Compound & Case & Functional & Remark & Enthalpy at 298 K relative to the separated reactants [kJ/mol] \\
\hline
reactant-side complex (gas-phase ligand exchange, ZrH3Cl + AlH3 → ZrH4 + AlH2Cl) & spin multiplicity 1 & r2SCAN-D4//ωB97X-D3(BJ) & not checked against measurements & -200.7 \\
the reactant complex of the gas-phase reaction Hf(CH3O)3Cp + cyclo[NHSiH2NHSiH2] → Hf(NHSiH2NHSiH2OCH3)(CH3O)2Cp & singlet; second reactant: a molecular model of a silazane ring of two Si; surface modeled: silicon nitride & r2SCAN-D4//ωB97X-D3(BJ) & not checked against measurements; a structure keeps a stray imaginary mode & -29.8 \\
reactant complex of the gas-phase abstraction Mo((CH3)3CN)2(N(CH3)2)2 + H → Mo((CH3)3CN)2(CH3NCH2)(N(CH3)2) + H2 & spin multiplicity 2 & ωB97M-V//ωB97X-D3(BJ) & not checked against measurements & 1.6 \\
the reactant complex of the gas-phase protolysis Sn(CH3)F3 + HF → SnF4 + CH4 & singlet & r2SCAN-D4//ωB97X-D3(BJ) & not checked against measurements & -34.1 \\
the product complex of the gas-phase ligand exchange HfCl4 + In(CH3)3 → Hf(CH3)Cl3 + In(CH3)2Cl & singlet & PW6B95-D3(BJ)//ωB97X-D3(BJ) & not checked against measurements & -71.7 \\
product complex of the gas-phase reaction Ti(N(CH3)2)4 + Si(NH2)4 → Ti(N(CH3)2)3(NH2) + Si(NH2)3(N(CH3)2) & singlet; second reactant: a molecular model of an amino group; surface modeled: silicon nitride & ωB97M-V//ωB97X-D3(BJ) & not checked against measurements & -20.3 \\
product complex of the gas-phase ligand exchange AlF3 + Al(N(CH3)2)3 → Al(N(CH3)2)F2 + Al(N(CH3)2)2F & spin multiplicity 1 & PBE0-D3(BJ)//ωB97X-D3(BJ) & not checked against measurements & -298.5 \\
reactant-side complex (gas-phase ligand exchange, SiBr(CH3)3 + Al(CH3)3 → Si(CH3)4 + Al(CH3)2Br) & spin multiplicity 1 & PW6B95-D3(BJ)//ωB97X-D3(BJ) & not checked against measurements & -37.3 \\
gas-phase adduct of Ta(CH3)3Cl2 with N2H4 preceding protonolysis to Ta(NH2NH)(CH3)3Cl and HCl & spin multiplicity 1 & r2SCAN-D4//ωB97X-D3(BJ) & not checked against measurements & -52.9 \\
reactant-side complex (gas-phase ligand exchange, ScHCl2 + AlH3 → ScH2Cl + AlH2Cl) & spin multiplicity 1 & r2SCAN-D4//ωB97X-D3(BJ) & not checked against measurements & -194.6 \\
gas-phase complex formed between MoO2Cl2 and HCOOH prior to the addition step that gives MoO(HCOO)(OH)Cl2 & spin multiplicity 1 & ωB97M-V//ωB97X-D3(BJ) & not checked against measurements & -46.8 \\
intermediate of the gas-phase ligand exchange Pt(acac)2 + BCl3 → Pt(acac)Cl + BCl2OC(CH3)(CHC(CH3)(O)) & singlet, with both the old and the new bonds; acac: acetylacetonate & PW6B95-D3(BJ)//ωB97X-D3(BJ) & not checked against measurements & -27.7 \\
reactant complex of the gas-phase addition Ta((CH3)3CN)(N(CH3)2)3 + HCl → Ta((CH3)3CNH)(N(CH3)2)3Cl & spin multiplicity 1 & PBE0-D3(BJ)//ωB97X-D3(BJ) & not checked against measurements & -46.9 \\
product complex of the gas-phase protolysis Ti(N(CH3)2)3Cp + HCOOH → Ti(N(CH3)2)2(HCOO)Cp + HN(CH3)2 & spin multiplicity 1 & ωB97M-V//ωB97X-D3(BJ) & not checked against measurements & -105.2 \\
gas-phase ligand-exchange intermediate (reactants Hf(CH3)2Cl2 + Al(CH3)3, products Hf(CH3)3Cl + Al(CH3)2Cl) & singlet state, off-pathway, with both old and new bonds present & ωB97M-V//ωB97X-D3(BJ) & not checked against measurements & -55.9 \\
the reactant complex of the gas-phase insertion Si(CH3)3(N(CH3)2) + SiHCl → CH3N(CH3)Si(CH3)2SiHClCH3 & singlet & PBE0-D3(BJ)//ωB97X-D3(BJ) & not checked against measurements & -126.1 \\